DFT results

W at the (11-23)[1-100] symmetric tilt grain boundary in hcp Ru, most stable site, one solute atom per 0.83 nm² by DFT-r2SCAN => d_min(W-Ru) at the W solute 2.65 angstrom, Bader charge of the W solute 0.87 e, Voronoi cell volume of the W solute 15.5 Å³